First-principles data

Compound & Space group & Case & Functional & Result \\
\hline
Sc₄SiO₈ & C2/m & at a pressure of 1.5 GPa & r2SCAN & volume per atom 11.3 Å3/atom \\
SnZnTe2 & - & sheet, +3% biaxial strain in its plane & PBEsol & hole effective mass (harmonic mean over directions) 0.696 mₑ; E_strain 12.57 meV atom⁻¹; average in-plane stress (tensile positive) 1.731 N/m \\